Simulation summary

HfZrTi2N4 (No. 123), point defect V_Hf^{0}, 32-atom supercell, elemental reference states by SevenNet-0 (machine-learned potential) => E_form 3.74 eV
CuAsO4 (No. 15), point defect Cu_As^{0}, 36-atom supercell, elemental reference states by HSE06 hybrid DFT => E_form 7.33 eV
Sr4Te3 (R-3m), neutral Te interstitial, 28-atom cell, Sr-rich by r2SCAN+D3(BJ) (remark: doubtful) => E_form -0.17 eV
Ba6HfO8 (No. 225), point defect O_i^{0}, 30-atom supercell, elemental reference states by rMS-RPBEl (remark: doubtful: it includes the strain energy of another functional's geometry) => E_form -0.23 eV
Y6ScAlN8 (No. 10), point defect V_Y^{0} (site 3 of 4), 32-atom supercell, elemental reference states by SOGGA (remark: doubtful: it includes the strain energy of another functional's geometry) => E_form 8.75 eV
Ga2Al2NP3 (No. 1), point defect V_Ga^{0} (next to 1 N), 32-atom supercell, elemental reference states by r2SCAN meta-GGA => E_form 3.57 eV
SrRh6SbAs3 (P-6m2), neutral As-on-Rh antisite (4-fold site), 33-atom cell, from the pure elements by r2SCAN+SOC (remark: doubtful: it includes the strain energy of another functional's geometry) => E_form 2.57 eV
HfTiNi2Si2 (No. 160), point defect V_Si^{0} (4-fold site), 24-atom supercell, elemental reference states by HSE06 hybrid DFT (remark: doubtful: it includes the strain energy of another functional's geometry) => E_form 4.75 eV
Ga2Al4P3As3 (Pm), neutral Ga-on-Al antisite (site 1 of 4), 24-atom cell, from the pure elements by DFT-LDA => E_form 0.40 eV
Ba3Hf2MnO9 (No. 164), point defect Cu_i^{0}, 30-atom supercell, elemental reference states by HSE06 hybrid DFT (remark: doubtful: it includes the strain energy of another functional's geometry) => E_form 3.59 eV
La2Au3AgAl4 (No. 115), point defect V_Au^{0} (5-fold site), 30-atom supercell, elemental reference states by r2SCAN+SOC (remark: doubtful: it includes the strain energy of another functional's geometry) => E_form 3.06 eV
Ti2Cu3Al (No. 194), point defect Al_Ti^{0}, 36-atom supercell, elemental reference states by DFT (PBEsol) => E_form -0.25 eV
ZrTi2SiO8 (Cmmm), neutral O vacancy (next to 1 Si and 2 Ti), 48-atom cell, from the pure elements by DFT (PBEsol) => E_form 4.25 eV
Ca3Mg2Au3 (P63/mcm), neutral Au-on-Mg antisite, 32-atom cell, from the pure elements by r2SCAN meta-GGA => E_form -0.28 eV
BaSe3 (No. 7), point defect V_Se^{0} (site 1 of 3), 32-atom simulation cell, Se-rich chemical potentials by r2SCAN-L (remark: doubtful: it includes the strain energy of another functional's geometry) => E_form 0.45 eV
Y5TeSe5 (No. 2), point defect Kr_i^{0}, 33-atom supercell, elemental reference states by PET-MAD-S 1.6 (machine-learned potential) => E_form 2.27 eV
La9In3C2 (No. 164), point defect V_In^{0} (site 2 of 2), 28-atom supercell, elemental reference states by r2SCAN meta-GGA => E_form 2.91 eV
Sn3GeSSe7 (No. 156), point defect S_Sn^{0} (site 3 of 3), 48-atom supercell, elemental reference states by r2SCAN+rVV10 (remark: doubtful: it includes the strain energy of another functional's geometry) => E_form 2.53 eV
TiNb2Ga4 (I4/mmm), neutral Ga vacancy, 28-atom cell, from the pure elements by DFT (PBEsol) => E_form 2.73 eV
Y2Pd6P3 (P31m), neutral Y-on-Pd antisite (3-fold site), 33-atom cell, from the pure elements by DFT (PBEsol) => E_form 0.27 eV
Ca3MgAg2 (P4/mmm), neutral Mg vacancy, 24-atom cell, from the pure elements by vdW-DF2 (remark: doubtful: it includes the strain energy of another functional's geometry) => E_form 0.60 eV
V6GeSb (No. 200), point defect Sb_Ge^{0}, 32-atom supercell, elemental reference states by PET-MAD-S 1.6 (machine-learned potential) => E_form 0.41 eV
Co7Ge2Si2 (P3m1), neutral Co vacancy (site 2 of 7), 33-atom cell, from the pure elements by r2SCAN meta-GGA (remark: doubtful: it includes the strain energy of another functional's geometry) => E_form -0.30 eV
TaWMoSe6 (No. 8), point defect Mo_Se^{0} (site 3 of 6), 27-atom supercell, elemental reference states by DFT-LDA (remark: doubtful: it includes the strain energy of another functional's geometry) => E_form 4.36 eV
Sr2Pd3InSn4 (P-4m2), neutral In interstitial, 30-atom cell, from the pure elements by PET-OMAD-S (machine-learned potential) => E_form 0.77 eV
Sc3CoZn2 (P4/mmm), neutral Sc vacancy (next to 4 Co, 6 Sc and 4 Zn), 24-atom cell, from the pure elements by DFT (PBEsol) => E_form 2.37 eV
Ni2CuAl5 (No. 160), point defect V_Al^{0} (site 2 of 5), 32-atom supercell, elemental reference states by r2SCAN meta-GGA => E_form 0.88 eV
TiMoPd6 (Pmm2), neutral Pd vacancy (site 4 of 4), 32-atom cell, from the pure elements by PET-OMAD-S (machine-learned potential) => E_form 2.29 eV
K2AgCoH6 (No. 164), point defect V_K^{0}, 30-atom supercell, elemental reference states by MACE-MPA-0 (machine-learned potential) => E_form 1.37 eV
Mg7ZnO8 (Cm), neutral O vacancy (site 2 of 8), 32-atom cell, from the pure elements by HSE06 hybrid DFT => E_form 5.62 eV
Sc4AsSb2Bi (No. 10), point defect V_Sb^{0} (site 2 of 2), 32-atom supercell, elemental reference states by HSE06 hybrid DFT (remark: doubtful: it includes the strain energy of another functional's geometry) => E_form 3.13 eV
Ga4Al3As6Sb (Cm), neutral Al vacancy (site 1 of 3), 56-atom cell, from the pure elements by HSE06 hybrid DFT (remark: doubtful: it includes the strain energy of another functional's geometry) => E_form 3.93 eV